First-principles data

Q: What does r2SCAN give for In3Mg in Pm-3m, #221?
A: The min. optical phonon freq. at Γ (imag. as negative) is 61.29 cm-1.

Q: What does PBE give for YTiFe4 in F-43m (on the lattice of YHfFe4) (remark: doubtful)?
A: The near-Fermi-level density of states (DOS, window half-width ≈ 0.2 eV) is 0.718 states/eV per atom, the degree of spin polarisation around EF is 9.33 % and the largest on-site spin moment is 1.995 μB.

Q: What does HSEsol give for Al2AsB2N3 in P-6m2, #187?
A: The calculated band gap Eg is 0.00 eV.

Task: estimate the RPBE result for As3Ga2In in I-4m2, #119 ((001) biaxial strain, ε = -1.6%).
Answer: mean atomic volume 26.4 Å^3/atom

Q: What does PBE give for AgAuSn8 in C222?
A: The calculated band gap Eg is 0.00 eV.

Task: estimate the r²SCAN+D3(BJ) result for an ultrathin sheet of CdCl4Mg.
Answer: E_vac − E_VBM 8.29 eV

Q: What does LDA give for InLiO in P-42m, #111 (remark: doubtful: it includes the strain energy of another functional's geometry)?
A: The enthalpy of formation is -1.14 eV per atom.

Task: estimate the PBE result for PtS4Sn in P2/m, #10 (remark: doubtful: it includes the strain energy of another functional's geometry).
Answer: enthalpy of formation -0.39 eV per atom

Task: estimate the r2SCAN result for L10 CuNi.
Answer: Fermi-surface average of vF 3.217 10⁵ m/s

Task: estimate the mBJ result for BiCuO2 in P3m1, #156.
Answer: calculated band gap Eg 1.01 eV

Task: estimate the PBEsol result for RbAgCuBr4 in P42/mmc (-2% biaxial strain in the (100) plane).
Answer: mean atomic volume 33.4 Å^3/atom

Task: estimate the revPBE result for Mo2S7SeV2 in Pm, #6.
Answer: magnetic moment 0.12 μB per atom

Task: estimate the PBE result for Al4BGa3N8 in Pm, #6.
Answer: mean atomic volume 10.5 Å^3/atom

Q: What does LDA give for ReRu3 in P6_3/mmc, #194 ((10-10) biaxial strain, ε = +2.25%)?
A: The near-Fermi-level density of states (DOS, window half-width ≈ 0.2 eV) is 0.753 states/eV per atom.

Task: estimate the GW (G0W0 from PBEsol) result for Ga4AlAs4Sb in Imm2 (-2.4% uniaxial strain along [001]).
Answer: calculated smallest direct gap 0.823 eV

Task: estimate the MACE-MPA-0 (machine-learned potential) result for AlGaGd2O6 in R3, #146.
Answer: bulk elastic modulus 158 GPa